First-principles data

[r2SCAN] SnGe2O6 (C222): heat of formation = -1.6 eV per atom